Simulation summary

r2SCAN+D3(BJ) run on SnPbCSi in Pmm2, 1 + 1 superlattice finished: density of states within about 0.4 eV of the Fermi level = 0.191 states/eV per atom
r²SCAN run on CoNiPtCu3 in No. 156, periodic 2/2 multilayer finished: net magnetic moment = 0.41 μB/atom
PBE+D3(BJ) run on Cd2PCl, freestanding sheet, 180°-twisted bilayer, Cd-on-Cd stacking (remark: doubtful) finished: work function = 4.54 eV
vdW-DF run on CdMgZn2Se2S2 in P-42m, 2 + 2 superlattice finished: hole mass (harmonic mean over directions) = 0.408 m_e
PBE+D3(BJ) run on Bi2S3, freestanding sheet finished: computed band gap = 1.15 eV
HSE run on InSe, freestanding sheet, bilayer, parallel stacking, Se over In finished: ionization energy = 6.10 eV
GGA-PBEsol run on K2TlInO2Se2 in No. 25, periodic 1/1 multilayer finished: density = 4.654 g/cm³, mean distance to the nearest neighbour = 2.381 Å, lattice constant a = 3.607 Å, lattice constant b = 4.239 Å, lattice constant c = 13.71 Å, mean distance from In to its 2 nearest neighbours = 2.120 Å
r²SCAN run on HgAs2 in No. 98 finished: formation energy = 0.02 eV/atom
HSE06@PBE run on Y2GaN3 in No. 164 finished: computed band gap = 2.09 eV
SevenNet-l3i5 (machine-learned potential) run on Zn4TeSeS2 in No. 8, periodic 1/1 multilayer finished: formation energy = -0.65 eV/atom
GGA-PBEsol run on YNbO4 in P2/c finished: hole mass (harmonic mean over directions) = 1.732 m_e
optB88-vdW run on TaMoS4 in P-6m2 (remark: doubtful: it includes the strain energy of another functional's geometry) finished: formation energy = -1.13 eV/atom
PET-MAD-S 1.6 (machine-learned potential) run on WGe2 in I4/mmm finished: volume = 15.0 Å³/atom
GGA-PBE run on WC-type TaC finished: density of states within about 0.4 eV of the Fermi level = 0.756 states/eV per atom
GGA-PBE run on SnPbZrRuO6 in R3m, 1 + 1 superlattice (remark: doubtful) finished: spin polarisation near the Fermi level = -65.33 %
LAK run on zinc-blende SiGe, periodic 1/1 multilayer finished: volume = 22.2 Å³/atom
GGA-PBE run on Ru2Pt2GeSi3 in No. 6 finished: formation energy = -0.59 eV/atom
MACE-MPA-0 (machine-learned potential) run on InAl2N2Sb in No. 44 finished: volume = 17.4 Å³/atom
PBE+D3(BJ) run on CoO2, freestanding sheet, bilayer, 180° twist, O on top of Co finished: work function = 7.68 eV
r²SCAN run on MnNi3Al4 in P4/mmm finished: density of states within about 0.4 eV of the Fermi level = 0.441 states/eV per atom, spin polarisation near the Fermi level = -0.76 %, largest spin moment on one atom = 2.710 μB
LDA (VWN) run on IrO2, freestanding sheet finished: computed band gap = 0.00 eV
MACE-MPA-0 (machine-learned potential) run on TaNbCN in No. 156 finished: bulk modulus = 288 GPa
HSE06@PBE run on MoTe2, sheet, two layers, parallel, Te over Te (remark: doubtful: the step to a band edge, which was taken from another method's bands, may not hold here) finished: ionization energy = 4.96 eV
TPSS run on Co2Sb2PS in Pm finished: density of states within about 0.4 eV of the Fermi level = 0.274 states/eV per atom
r2SCAN+D3(BJ) run on Ti2Te2P, freestanding sheet finished: computed band gap = 0.00 eV
r²SCAN run on TaNbW2C2N2 in No. 25, periodic 3/3 multilayer finished: density of states within about 0.4 eV of the Fermi level = 0.114 states/eV per atom
GGA-PBE run on CuInO2 in No. 156 finished: lattice constant a = 3.477 Å, lattice constant c = 5.496 Å, density = 6.072 g/cm³, mean distance to the nearest neighbour = 2.086 Å, mean distance from In to its 4 nearest neighbours = 2.142 Å
GGA-PBE run on PbBrCl in Cmmm, 1 + 1 superlattice finished: density = 4.822 g/cm³, mean distance to the nearest neighbour = 2.971 Å, lattice constant a = 9.587 Å, lattice constant b = 10.22 Å, lattice constant c = 4.533 Å, mean distance from Br to its 3 nearest neighbours = 3.058 Å
HSE06@PBE run on InGaS2, freestanding sheet, bilayer, 0° twist, S atop S (remark: doubtful) finished: electron affinity = 4.52 eV
GGA-PBE run on AlGaN2 in No. 156, periodic 3/3 multilayer finished: density = 4.625 g/cm³, mean distance to the nearest neighbour = 1.926 Å, lattice constant a = 3.173 Å, lattice constant c = 15.41 Å, mean distance from Ga to its 4 nearest neighbours = 1.956 Å, mean distance from Al to its 4 nearest neighbours = 1.919 Å
GGA-PBEsol run on TiAl in No. 123, periodic 3/3 multilayer finished: density of states within about 0.4 eV of the Fermi level = 0.952 states/eV per atom, Drude plasma energy (mean over directions) = 4.251 eV, Drude plasma energy (in the basal plane) = 4.463 eV, Drude plasma energy (along c) = 3.791 eV, resistivity times mean free path, ρλ (mean over directions) = 10.87 10⁻¹⁶ Ω m², resistivity times mean free path, ρλ (in the basal plane) = 9.541 10⁻¹⁶ Ω m²
MACE-MPA-0 (machine-learned potential) run on VCrS4 in No. 82, periodic 1/1 multilayer finished: formation energy = -0.49 eV/atom